DFT results

HSE gives a near-interfacial O_i defect in the SiO2-on-4H-SiC(1-100) structure (0.1 Å from interface 2 in a-SiO2, bonded to 3 Si for q = +2 and to 2 Si for q = -2) (remark: one site in one model; the defect moves or rebonds away from this site; this method missed its lab check) an isotropic C-13 hyperfine coupling of the atom with the largest spin density, charge state +1 of 107.9 MHz.
HSE predicts that C on O's site with added H near the interface of amorphous Al2O3 on amorphous InGaZnO4 (1.2 Å into the amorphous InGaZnO4 from interface 1) (remark: one site in one model; its depth differs with its charge; this method missed its lab check) has an isotropic C-13 hyperfine coupling of the atom with the largest spin density, charge state 0 of 74.9 MHz.
HSE gives a Si vacancy near the Al2O3/4H-SiC(0001) interface (5.9 Å from interface 1 toward the 4H-SiC bulk, Si face (0001) of 4H-SiC in contact with Al2O3, C-coordinated site, CN = 4) (remark: one site in one model; the defect moves or rebonds away from this site; this method missed its lab check) an isotropic C-13 hyperfine coupling of the atom with the largest spin density, charge state +1 of 160.2 MHz.